Computed values

formula	system	functional	remark	result
clean (110)-oriented RuO<sub>2</sub> surface	HfCl4 adsorbed, 1.18 nm² cell, gas at 10 Pa	transition-state theory on optB88-vdW//r²SCAN+rVV10	not checked against measurements; its electronic state is in doubt; r2SCAN+rVV10's magnetism here may be an artefact	log10 of the equilibrium fractional coverage by the intact molecule at 250 °C, ignoring reactions 0.0
amorphous HfO<sub>2</sub> film surface with an areal OH density of 6.7/nm²	reaction O-[C6H15Si]* + HfCl4 → O-HfCl3* + [C6H15Si]Cl at a full inhibitor layer of butyl(dimethylamino)dimethylsilane (bound by SiMe2(nBu)(NMe2) + H* → SiC6H15* + C2H7N; 2.5 per nm²), 1.19 nm² cell	r²SCAN+rVV10	one patch of a glass that a learned potential made	q<sub>Bader</sub> of the reacting O atom at the transition state -1.39 e; q<sub>Bader</sub> of the reacting Si atom at the transition state 2.88 e; q<sub>Bader</sub> of the reacting Hf atom at the transition state 2.46 e; q<sub>Bader</sub> of the reacting Cl atom at the transition state -0.69 e
clean (100)-oriented TiN surface	H2 adsorbed on a full inhibitor layer of acetic acid (bound by AcOH → C2H3O2* + ½ H2; 5.6 per nm²), 1.78 nm² cell	RPBE//r²SCAN+rVV10	r2SCAN+rVV10 missed its lab check on layers' densities and losses	molecular ΔE<sub>ads</sub> (negative for binding) 0.10 eV
bare Ru(0001)	reaction C8H17S* + H2 → OctSH + H* at a full inhibitor layer of 1-octanethiol (bound by OctSH → C8H17S* + ½ H2; 5.7 per nm²), 1.57 nm² cell, gas at 10 Pa	transition-state theory on optB88-vdW//r²SCAN+rVV10	r2SCAN+rVV10 missed its lab check on layers' densities and losses	Arrhenius desorption energy E<sub>des</sub> of the gaseous product, T = 250 °C 2.40 eV; log10 of the desorption rate constant of the gaseous product in s⁻¹ at 250 °C -3.0